| formula | space group | system | theory | remark | transition level above the bulk valence band (+1/0, in the bulk) [eV] |
|---|---|---|---|---|---|
| carborundum (SiC) | No. 216 | interstitial C at the core of the 90° Shockley partial dislocation with Si core atoms, Burgers vector 1/6⟨112⟩, line along ⟨110⟩, glide plane (111), core structure: glide set, with the double-period reconstruction, one defect per 12.3 Å of line | HSE06 on r²SCAN geometries | not checked against measurements | 1.74 |